At the r2SCAN level, an O atom (bonded to 1 In and 2 Ga; to 1 In and 3 Ga without the defect; 2.86 Å from the defect) at an O vacancy holding one H (charge +1; as H on metal; the missing O was bonded to 1 In, 1 Ga and 1 Zn; nearest metals Ga at 1.9 Å, In at 2.2 Å, Zn at 2.2 Å, Ga at 3.4 Å and Ga at 3.6 Å) in amorphous multicomponent oxide with In, Ga and Zn cations in a mole ratio of 1:4:1 (remark: not checked against measurements; a learned potential made the glass; without the cell's charged background, about 0.2 eV higher per unit of positive charge; with the core hole its sign may differ) shows an initial-state O 1s core-level binding energy shift relative to the O average in the defect-free film of 0.50 eV and an initial-state ΔBE(O 1s) vs. the same atom without the defect of 0.31 eV.

At the r2SCAN level, an O atom (bonded to 1 In, 1 Ga and 1 Zn; to 1 In, 1 Ga and 2 Zn without the defect; 3.16 Å from the defect) at interstitial H (charge -1; as H on metal; nearest metals Zn at 1.7 Å, Zn at 1.8 Å, Zn at 2.8 Å, Zn at 3.0 Å and In at 3.0 Å) in amorphous In-Ga-Zn oxide (In:Ga:Zn = 1:1:2) (remark: not checked against measurements; a learned potential made the glass; usually not the lowest form at this charge; without the cell's charged background, about 0.2 eV higher per unit of positive charge; with the core hole its sign may differ) shows an initial-state O 1s core-level binding energy shift relative to the O average in the defect-free film of -0.82 eV and an initial-state ΔBE(O 1s) vs. the same atom without the defect of -0.35 eV.

According to r2SCAN, an O atom (bonded to 2 In and 1 Zn; 3.14 Å from the defect) at an O vacancy holding two H (charge 0; as two H on metals; the missing O was bonded to 3 In and 1 Zn; nearest metals In at 2.2 Å, Zn at 2.2 Å, In at 2.3 Å, In at 2.5 Å and Ga at 3.2 Å) in amorphous multicomponent oxide with In, Ga and Zn cations in a mole ratio of 4:1:1 (remark: not checked against measurements; a learned potential made the glass; with the core hole its sign may differ) has an initial-state O 1s core-level binding energy shift relative to the O average in the defect-free film of -0.64 eV and an initial-state ΔBE(O 1s) vs. the same atom without the defect of 0.12 eV.

According to r2SCAN, an O atom (bonded to 4 Zn; 3.79 Å from the defect) at interstitial H (charge -1; as a hydroxyl; nearest metals Zn at 2.5 Å, Zn at 2.6 Å, Zn at 2.6 Å, In at 2.7 Å and In at 2.7 Å) in amorphous In-Zn oxide (In:Zn = 1:2) (remark: not checked against measurements; a learned potential made the glass; it may ionize in a larger cell; metals trap two of the electrons, and in HSE06 such forms are almost never as stable as charge +1; includes a lasting rearrangement of the glass; without the cell's charged background, about 0.2 eV higher per unit of positive charge; with the core hole its sign may differ) has an initial-state O 1s core-level binding energy shift relative to the O average in the defect-free film of 0.25 eV and an initial-state ΔBE(O 1s) vs. the same atom without the defect of 0.09 eV.

According to r2SCAN, an O atom (bonded to 1 In and 3 Zn; 2.81 Å from the defect) at interstitial H (charge -1; as H on metal; nearest metals Zn at 1.6 Å, Zn at 1.9 Å, In at 2.2 Å, Zn at 3.0 Å and Zn at 3.1 Å) in amorphous ternary oxide containing indium and zinc in a mole ratio of 1 to 3 (remark: not checked against measurements; a learned potential made the glass; usually not the lowest form at this charge; without the cell's charged background, about 0.2 eV higher per unit of positive charge; with the core hole its sign may differ) has an initial-state O 1s core-level binding energy shift relative to the O average in the defect-free film of 0.34 eV and an initial-state ΔBE(O 1s) vs. the same atom without the defect of -0.09 eV.

According to r2SCAN, an O atom (bonded to 3 Ga; 3.26 Å from the defect) at interstitial H (charge -1; as a hydroxyl; nearest metals Ga at 2.4 Å, Ga at 2.4 Å, Ga at 2.6 Å, Ga at 2.6 Å and Ga at 2.6 Å) in Ga₂O₃ in the amorphous phase (remark: not checked against measurements; a learned potential made the glass; metals trap two of the electrons; includes a lasting rearrangement of the glass; without the cell's charged background, about 0.2 eV higher per unit of positive charge; with the core hole its sign may differ) has an initial-state O 1s core-level binding energy shift relative to the O average in the defect-free film of 0.15 eV and an initial-state ΔBE(O 1s) vs. the same atom without the defect of 0.02 eV.

According to r2SCAN, an O atom (of a hydroxyl; neighbours Zn at 1.96 Å (which has 4 O), Zn at 1.97 Å (4 O), In at 2.46 Å (5 O); H at 0.973 Å; 0.97 Å from the defect) at interstitial H (charge -1; as a hydroxyl; nearest metals Zn at 2.3 Å, Zn at 2.4 Å, Zn at 2.7 Å, In at 2.7 Å and In at 3.0 Å) in amorphous In-Zn oxide (In:Zn = 2:1) (remark: not checked against measurements; a learned potential made the glass; it may ionize in a larger cell; metals trap two of the electrons, and in HSE06 such forms are almost never as stable as charge +1; without the cell's charged background, about 0.2 eV higher per unit of positive charge; with the core hole its sign may differ) has an initial-state O 1s core-level binding energy shift relative to the O average in the defect-free film of 1.09 eV and an initial-state ΔBE(O 1s) vs. the same atom without the defect of 1.19 eV.

At the r2SCAN level, an O atom (bonded to 1 In and 2 Ga; 3.17 Å from the defect) at an O vacancy holding two H (charge 0; as two H on metals; the missing O was bonded to 1 In and 2 Ga; nearest metals Ga at 2.0 Å, In at 2.0 Å, Ga at 2.4 Å, Ga at 3.0 Å and Ga at 3.2 Å) in amorphous ternary oxide containing indium and gallium in a mole ratio of 1 to 5 (remark: not checked against measurements; a learned potential made the glass; with the core hole its sign may differ) shows an initial-state O 1s core-level binding energy shift relative to the O average in the defect-free film of 0.08 eV and an initial-state ΔBE(O 1s) vs. the same atom without the defect of 0.26 eV.

At the r2SCAN level, an O atom (bonded to 2 In, 1 Ga and 1 Zn; 3.17 Å from the defect) at an O vacancy with one H 4.2 Å away (charge -1; as H on metal; the missing O was bonded to 2 In and 2 Ga; the metals nearest to the vacant site are In at 1.6 Å, Zn at 1.8 Å, Ga at 1.9 Å, Ga at 3.1 Å and Ga at 3.6 Å) in amorphous multicomponent oxide with In, Ga and Zn cations in a mole ratio of 2:3:1 (remark: not checked against measurements; a learned potential made the glass; it may ionize in a larger cell; metals trap two of the electrons, and in HSE06 such forms are almost never as stable as charge +1; without the cell's charged background, about 0.2 eV higher per unit of positive charge; with the core hole its sign may differ) shows an initial-state O 1s core-level binding energy shift relative to the O average in the defect-free film of -0.59 eV and an initial-state ΔBE(O 1s) vs. the same atom without the defect of -0.05 eV.

At the r2SCAN level, an O atom (bonded to 3 In; 2.93 Å from the defect) at an O vacancy with one H 2.1 Å away (charge -1; as H on metal; the missing O was bonded to 3 In; the metals nearest to the vacant site are In at 1.6 Å, In at 1.8 Å, In at 2.1 Å, In at 3.6 Å and In at 3.8 Å) in amorphous In2O3 (remark: not checked against measurements; a learned potential made the glass; it may ionize in a larger cell; metals trap two of the electrons, and in HSE06 such forms are almost never as stable as charge +1; without the cell's charged background, about 0.2 eV higher per unit of positive charge; with the core hole its sign may differ) shows an initial-state O 1s core-level binding energy shift relative to the O average in the defect-free film of -0.60 eV and an initial-state ΔBE(O 1s) vs. the same atom without the defect of 0.00 eV.

According to r2SCAN, an O atom (bonded to 1 In and 2 Ga; 3.91 Å from the defect) at an O vacancy (charge +2; the missing O was bonded to 2 In and 1 Ga; nearest metals Ga at 2.0 Å, In at 2.1 Å, In at 2.5 Å, In at 3.0 Å and In at 3.2 Å) in amorphous ternary oxide containing indium and gallium in a mole ratio of 1 to 2 (remark: not checked against measurements; a learned potential made the glass; without the cell's charged background, about 0.2 eV higher per unit of positive charge; with the core hole its sign may differ) has an initial-state O 1s core-level binding energy shift relative to the O average in the defect-free film of -0.07 eV and an initial-state ΔBE(O 1s) vs. the same atom without the defect of -0.02 eV.

At the r2SCAN level, an O atom (bonded to 2 Ga and 1 Zn; to 3 Ga and 1 Zn without the defect; 2.32 Å from the defect) at an O vacancy holding one H (charge -1; as H on metal; the missing O was bonded to 3 Ga; nearest metals Ga at 1.2 Å, Ga at 1.8 Å, Ga at 2.8 Å, Ga at 2.9 Å and Zn at 3.5 Å) in amorphous ternary oxide containing gallium and zinc in a mole ratio of 2 to 1 (remark: not checked against measurements; a learned potential made the glass; metals trap two of the electrons; without the cell's charged background, about 0.2 eV higher per unit of positive charge; with the core hole its sign may differ) shows an initial-state O 1s core-level binding energy shift relative to the O average in the defect-free film of 0.10 eV and an initial-state ΔBE(O 1s) vs. the same atom without the defect of 0.08 eV.

According to r2SCAN, an O atom (bonded to 2 In and 1 Zn; 2.91 Å from the defect) at an O vacancy (charge +2; the missing O was bonded to 3 In and 1 Zn; nearest metals In at 2.2 Å, In at 2.4 Å, Zn at 2.7 Å, In at 2.7 Å and Zn at 2.9 Å) in amorphous multicomponent oxide with In, Ga and Zn cations in a mole ratio of 3:1:1 (remark: not checked against measurements; a learned potential made the glass; without the cell's charged background, about 0.2 eV higher per unit of positive charge; with the core hole its sign may differ) has an initial-state O 1s core-level binding energy shift relative to the O average in the defect-free film of 0.33 eV and an initial-state ΔBE(O 1s) vs. the same atom without the defect of 0.27 eV.

At the r2SCAN level, an O atom (bonded to 4 Zn; 3.02 Å from the defect) at an O vacancy holding one H (charge +1; as H on metal; the missing O was bonded to 1 In, 1 Ga and 2 Zn; nearest metals Zn at 1.8 Å, Zn at 1.9 Å, In at 2.2 Å, Ga at 2.3 Å and Zn at 3.4 Å) in amorphous multicomponent oxide with In, Ga and Zn cations in a mole ratio of 2:1:3 (remark: not checked against measurements; a learned potential made the glass; without the cell's charged background, about 0.2 eV higher per unit of positive charge; with the core hole its sign may differ) shows an initial-state O 1s core-level binding energy shift relative to the O average in the defect-free film of -0.30 eV and an initial-state ΔBE(O 1s) vs. the same atom without the defect of 0.12 eV.

At the r2SCAN level, an O atom (bonded to 3 In and 1 Zn; 3.02 Å from the defect) at an O vacancy (charge 0; the missing O was bonded to 1 In and 3 Zn; nearest metals Zn at 1.5 Å, In at 1.9 Å, Zn at 2.3 Å, Zn at 2.5 Å and Zn at 3.7 Å) in amorphous In-Ga-Zn oxide (In:Ga:Zn = 2:1:2) (remark: not checked against measurements; a learned potential made the glass; with the core hole its sign may differ) shows an initial-state O 1s core-level binding energy shift relative to the O average in the defect-free film of 0.06 eV and an initial-state ΔBE(O 1s) vs. the same atom without the defect of -0.09 eV.

According to r2SCAN, an O atom (bonded to 2 In and 2 Zn; 2.64 Å from the defect) at an O vacancy (charge +2; the missing O was bonded to 1 In and 3 Zn; nearest metals Zn at 2.2 Å, In at 2.3 Å, Zn at 2.3 Å, Zn at 2.9 Å and Zn at 3.7 Å) in amorphous multicomponent oxide with In, Ga and Zn cations in a mole ratio of 5:1:6 (remark: not checked against measurements; a learned potential made the glass; includes a lasting rearrangement of the glass; without the cell's charged background, about 0.2 eV higher per unit of positive charge; with the core hole its sign may differ) has an initial-state O 1s core-level binding energy shift relative to the O average in the defect-free film of 0.36 eV and an initial-state ΔBE(O 1s) vs. the same atom without the defect of 0.42 eV.

According to r2SCAN, an O atom (bonded to 2 Ga and 1 Zn; 3.14 Å from the defect) at interstitial H (charge -1; as a hydroxyl; nearest metals Ga at 2.5 Å, In at 2.7 Å, In at 3.0 Å, Ga at 3.1 Å and Zn at 3.1 Å) in amorphous multicomponent oxide with In, Ga and Zn cations in a mole ratio of 1:2:1 (remark: not checked against measurements; a learned potential made the glass; it may ionize in a larger cell; metals trap two of the electrons, and in HSE06 such forms are almost never as stable as charge +1; without the cell's charged background, about 0.2 eV higher per unit of positive charge; with the core hole its sign may differ) has an initial-state O 1s core-level binding energy shift relative to the O average in the defect-free film of 0.06 eV and an initial-state ΔBE(O 1s) vs. the same atom without the defect of -0.06 eV.

According to r2SCAN, an O atom (bonded to 1 In and 2 Ga; 2.18 Å from the defect) at an O vacancy holding one H (charge +1; as H on metal; the missing O was bonded to 1 In, 1 Ga and 2 Zn; nearest metals Ga at 1.9 Å, Zn at 2.3 Å, In at 2.5 Å, Zn at 2.6 Å and Ga at 3.2 Å) in amorphous multicomponent oxide with In, Ga and Zn cations in a mole ratio of 3:2:1 (remark: not checked against measurements; a learned potential made the glass; includes a lasting rearrangement of the glass; without the cell's charged background, about 0.2 eV higher per unit of positive charge; with the core hole its sign may differ) has an initial-state O 1s core-level binding energy shift relative to the O average in the defect-free film of 0.13 eV and an initial-state ΔBE(O 1s) vs. the same atom without the defect of 0.03 eV.

At the r2SCAN level, an O atom (bonded to 4 Zn; 3.71 Å from the defect) at an O vacancy (charge +2; the missing O was bonded to 2 Ga and 1 Zn; nearest metals Ga at 1.6 Å, Ga at 2.0 Å, Zn at 2.4 Å, Ga at 3.3 Å and Zn at 3.3 Å) in amorphous In-Ga-Zn oxide (In:Ga:Zn = 1:3:6) (remark: not checked against measurements; a learned potential made the glass; includes a lasting rearrangement of the glass; without the cell's charged background, about 0.2 eV higher per unit of positive charge; with the core hole its sign may differ) shows an initial-state O 1s core-level binding energy shift relative to the O average in the defect-free film of 0.84 eV and an initial-state ΔBE(O 1s) vs. the same atom without the defect of 0.66 eV.

According to r2SCAN, an O atom (bonded to 4 In; 3.42 Å from the defect) at interstitial H (charge -1; as a hydroxyl; nearest metals In at 2.6 Å, In at 2.6 Å, In at 2.7 Å, In at 2.8 Å and In at 3.1 Å) in amorphous multicomponent oxide with In, Ga and Zn cations in a mole ratio of 10:1:1 (remark: not checked against measurements; a learned potential made the glass; it may ionize in a larger cell; metals trap two of the electrons, and in HSE06 such forms are almost never as stable as charge +1; without the cell's charged background, about 0.2 eV higher per unit of positive charge; with the core hole its sign may differ) has an initial-state O 1s core-level binding energy shift relative to the O average in the defect-free film of -0.01 eV and an initial-state ΔBE(O 1s) vs. the same atom without the defect of 0.33 eV.

At the r2SCAN level, an O atom (bonded to 1 In and 2 Ga; 3.52 Å from the defect) at an O vacancy with one H 4.3 Å away (charge +1; as H on metal; the missing O was bonded to 2 In and 1 Ga; the metals nearest to the vacant site are Ga at 1.9 Å, In at 2.4 Å, In at 2.9 Å, Zn at 3.3 Å and Zn at 4.0 Å) in low-density amorphous InGaZnO₄ (4.75 g/cm³) (remark: not checked against measurements; a learned potential made the glass; without the cell's charged background, about 0.2 eV higher per unit of positive charge; with the core hole its sign may differ) shows an initial-state O 1s core-level binding energy shift relative to the O average in the defect-free film of 0.50 eV and an initial-state ΔBE(O 1s) vs. the same atom without the defect of -0.06 eV.

According to r2SCAN, an O atom (bonded to 3 In and 1 Ga; 3.25 Å from the defect) at an O vacancy holding one H (charge -1; as H on metal; the missing O was bonded to 1 In and 2 Ga; nearest metals Ga at 1.8 Å, Ga at 2.0 Å, In at 2.4 Å, Ga at 2.8 Å and In at 3.1 Å) in amorphous In-Ga oxide (In:Ga = 2:1) (remark: not checked against measurements; a learned potential made the glass; it may ionize in a larger cell; metals trap two of the electrons, and in HSE06 such forms are almost never as stable as charge +1; without the cell's charged background, about 0.2 eV higher per unit of positive charge; with the core hole its sign may differ) has an initial-state O 1s core-level binding energy shift relative to the O average in the defect-free film of 0.26 eV and an initial-state ΔBE(O 1s) vs. the same atom without the defect of -0.26 eV.

According to r2SCAN, an O atom (bonded to 3 Ga; 2.95 Å from the defect) at an O vacancy holding one H (charge +1; as H on metal; the missing O was bonded to 3 Ga; nearest metals Ga at 1.7 Å, Ga at 1.8 Å, Ga at 2.6 Å, Ga at 3.3 Å and Ga at 3.4 Å) in amorphous ternary oxide containing gallium and zinc in a mole ratio of 5 to 1 (remark: not checked against measurements; a learned potential made the glass; includes a lasting rearrangement of the glass; without the cell's charged background, about 0.2 eV higher per unit of positive charge; with the core hole its sign may differ) has an initial-state O 1s core-level binding energy shift relative to the O average in the defect-free film of 0.39 eV and an initial-state ΔBE(O 1s) vs. the same atom without the defect of 0.19 eV.

At the r2SCAN level, an O atom (bonded to 2 Ga and 1 Zn; 3.28 Å from the defect) at interstitial H (charge -1; as a hydroxyl; nearest metals Zn at 2.5 Å, Ga at 2.6 Å, Ga at 2.6 Å, Zn at 2.7 Å and Zn at 2.9 Å) in amorphous ternary oxide containing gallium and zinc in a mole ratio of 1 to 1 (remark: not checked against measurements; a learned potential made the glass; metals trap two of the electrons; without the cell's charged background, about 0.2 eV higher per unit of positive charge; with the core hole its sign may differ) shows an initial-state O 1s core-level binding energy shift relative to the O average in the defect-free film of -0.30 eV and an initial-state ΔBE(O 1s) vs. the same atom without the defect of -0.48 eV.

At the r2SCAN level, an O atom (bonded to 1 Ga and 3 Zn; 3.61 Å from the defect) at an O vacancy holding two H (charge +2; as one H on metal and a hydroxyl; the missing O was bonded to 1 Ga and 3 Zn; nearest metals Ga at 1.7 Å, Zn at 2.1 Å, Zn at 2.1 Å, Zn at 2.3 Å and Zn at 3.4 Å) in amorphous ternary oxide containing gallium and zinc in a mole ratio of 1 to 5 (remark: not checked against measurements; a learned potential made the glass; without the cell's charged background, about 0.2 eV higher per unit of positive charge; with the core hole its sign may differ) shows an initial-state O 1s core-level binding energy shift relative to the O average in the defect-free film of 0.51 eV and an initial-state ΔBE(O 1s) vs. the same atom without the defect of 0.01 eV.

At the r2SCAN level, an O atom (bonded to 2 In and 2 Zn; 2.59 Å from the defect) at interstitial H (charge -1; as H on metal; nearest metals Zn at 1.7 Å, Zn at 1.7 Å, Zn at 2.1 Å, In at 3.4 Å and Zn at 3.5 Å) in amorphous ternary oxide containing indium and zinc in a mole ratio of 1 to 1 (remark: not checked against measurements; a learned potential made the glass; usually not the lowest form at this charge; includes a lasting rearrangement of the glass; without the cell's charged background, about 0.2 eV higher per unit of positive charge; with the core hole its sign may differ) shows an initial-state O 1s core-level binding energy shift relative to the O average in the defect-free film of -0.01 eV and an initial-state ΔBE(O 1s) vs. the same atom without the defect of 0.01 eV.

At the r2SCAN level, an O atom (bonded to 4 Zn; 3.05 Å from the defect) at interstitial H (charge -1; as a hydroxyl; nearest metals Zn at 2.5 Å, Zn at 2.6 Å, Zn at 2.6 Å, Zn at 2.7 Å and In at 2.7 Å) in amorphous ternary oxide containing indium and zinc in a mole ratio of 1 to 5 (remark: not checked against measurements; a learned potential made the glass; it may ionize in a larger cell; metals trap two of the electrons, and in HSE06 such forms are almost never as stable as charge +1; includes a lasting rearrangement of the glass; without the cell's charged background, about 0.2 eV higher per unit of positive charge; with the core hole its sign may differ) shows an initial-state O 1s core-level binding energy shift relative to the O average in the defect-free film of 0.01 eV and an initial-state ΔBE(O 1s) vs. the same atom without the defect of 0.01 eV.

At the r2SCAN level, an O atom (bonded to 3 Zn; 3.46 Å from the defect) at an O vacancy (charge +2; the missing O was bonded to 1 Ga and 3 Zn; nearest metals Zn at 2.3 Å, Zn at 2.8 Å, Zn at 3.3 Å, Zn at 3.3 Å and Zn at 3.6 Å) in amorphous ternary oxide containing gallium and zinc in a mole ratio of 1 to 2 (remark: not checked against measurements; a learned potential made the glass; includes a lasting rearrangement of the glass; without the cell's charged background, about 0.2 eV higher per unit of positive charge; with the core hole its sign may differ) shows an initial-state O 1s core-level binding energy shift relative to the O average in the defect-free film of -0.82 eV and an initial-state ΔBE(O 1s) vs. the same atom without the defect of -0.32 eV.

According to r2SCAN, an O atom (bonded to 4 In; 3.12 Å from the defect) at an O vacancy holding one H (charge +1; as H on metal; the missing O was bonded to 2 In and 1 Ga; nearest metals Ga at 1.7 Å, In at 2.2 Å, In at 2.3 Å, In at 3.6 Å and In at 3.7 Å) in amorphous In-Ga oxide (In:Ga = 1:1) (remark: not checked against measurements; a learned potential made the glass; without the cell's charged background, about 0.2 eV higher per unit of positive charge; with the core hole its sign may differ) has an initial-state O 1s core-level binding energy shift relative to the O average in the defect-free film of 0.72 eV and an initial-state ΔBE(O 1s) vs. the same atom without the defect of 0.29 eV.